First-principles data

With r2SCAN, we obtain for the point defect Va_O× in Sr7ZrB6O18 in R-3, #148 (18f (0.05, 0.87, 0.16), under oxygen-rich growth conditions) an unrelaxed defect formation energy of 6.56 eV and a variation of the total magnetic moment of 0.0 Bohr magnetons.
Calculations on the point defect Va_Eu× in SnEuP in P4/nmm, #129 (under europium-rich conditions) with r2SCAN+rVV10 yield an unrelaxed defect formation energy of 4.67 eV and a variation of the total magnetic moment of -7.4 Bohr magnetons.